Formula; System; Method; Remark; Result
c-[C(CH(CH2)2)CCHC(CH3)(O)CCH]* → c-[C(CH(CH)(CH2))CCHC(CH3)(O)CCH]* + H* on Ru(10-15); -; harmonic transition-state theory on RPBE//rev-vdW-DF2; -; "log10 of the rate constant of the forward reaction in s⁻¹ at 200 °C 8.9; log10 of the rate constant of the forward reaction in s⁻¹ at 300 °C 9.6; log10 of the rate constant of the forward reaction in s⁻¹ at 400 °C 10.1; log10 kb (s⁻¹ per site, unit coverages) at 300 °C 5.5"
the reaction CNH2* → NH2* + C* on Mo(111); -; harmonic transition-state theory on RPBE//rev-vdW-DF2; -; "log10 of the rate constant of the forward reaction in s⁻¹ at 200 °C 5.6; log10 of the rate constant of the forward reaction in s⁻¹ at 300 °C 7.0; log10 of the rate constant of the forward reaction in s⁻¹ at 400 °C 8.0"
the reaction CHOH* → COH* + H* on Al-terminated RuAl(100); -; harmonic transition-state theory on r²SCAN+rVV10//rev-vdW-DF2; the same calculation in rev-vdW-DF2 missed its lab check on barriers; "log10 of the rate constant of the forward reaction in s⁻¹ at 200 °C 1.4; log10 of the rate constant of the forward reaction in s⁻¹ at 300 °C 3.5; log10 of the rate constant of the forward reaction in s⁻¹ at 400 °C 4.9; log10 kb (s⁻¹ per site, unit coverages) at 300 °C 10.0"
CH3CHOH(a) → CH3CHO(a) + H(a) on the Rh(111) facet; -; harmonic transition-state theory on r²SCAN+rVV10//rev-vdW-DF2; "the same calculation in rev-vdW-DF2 missed its lab check on barriers; the slab's lower magnetic state isn't used"; "log10 of the rate constant of the forward reaction in s⁻¹ at 200 °C 6.8; log10 of the rate constant of the forward reaction in s⁻¹ at 300 °C 7.9; log10 of the rate constant of the forward reaction in s⁻¹ at 400 °C 8.7; log10 kb (s⁻¹ per site, unit coverages) at 300 °C 4.0"
elementary step HCl_ad → Cl_ad + H_ad on the Ir(111) surface in the presence of 5.8 coadsorbed CO per nm²; 1.03 nm² cell; harmonic transition-state theory on r²SCAN+rVV10//rev-vdW-DF2; the same calculation in rev-vdW-DF2 missed its lab check on clean surfaces' barriers; "log10 of the rate constant of the forward reaction in s⁻¹ at 200 °C 11.6; log10 of the rate constant of the forward reaction in s⁻¹ at 300 °C 11.5; log10 of the rate constant of the forward reaction in s⁻¹ at 400 °C 11.5; log10 kb (s⁻¹ per site, unit coverages) at 300 °C 3.4"
the reaction Al(CH3)Cl2* → AlCl2* + CH3* on W(110); -; harmonic transition-state theory on r²SCAN+rVV10//rev-vdW-DF2; "the same calculation in rev-vdW-DF2 missed its lab check on barriers; no saddle, as the path falls straight to the products"; "log10 of the rate constant of the forward reaction in s⁻¹ at 200 °C 9.7; log10 of the rate constant of the forward reaction in s⁻¹ at 300 °C 10.1; log10 of the rate constant of the forward reaction in s⁻¹ at 400 °C 10.3; log10 of the reactive sticking coefficient at 300 °C 0.0"
surface decomposition of SiHF2* to SiHF* + F* on the Si termination of TiSi2(111) in the C54 phase; -; harmonic transition-state theory on rev-vdW-DF2; this method missed its lab check on barriers; "log10 of the rate constant of the forward reaction in s⁻¹ at 200 °C 8.7; log10 of the rate constant of the forward reaction in s⁻¹ at 300 °C 9.4; log10 of the rate constant of the forward reaction in s⁻¹ at 400 °C 9.8; log10 kb (s⁻¹ per site, unit coverages) at 300 °C 10.8"
surface reaction Rh(CH2CHCH2)2(ads) + H(ads) → Rh(CH2CHCH2)(ads) + CH3CHCH2(ads) on Al/Rh-terminated RhAl(110); -; harmonic transition-state theory on RPBE//rev-vdW-DF2; -; "log10(kf/s⁻¹) at 200 °C, per site at unit coverages 6.9; log10(kf/s⁻¹) at 300 °C, per site at unit coverages 8.1; log10(kf/s⁻¹) at 400 °C, per site at unit coverages 9.0; log10 kb (s⁻¹ per site, unit coverages) at 300 °C 4.8"